Simulation summary

crystal & symmetry & system & functional & electron affinity [eV] \\
\hline
monoclinic Sc$_2$InN$_3$ & C2/m, No. 12 & (1 0 0) surface plane, 9.6 Å film & GGA-PBE & 3.81 \\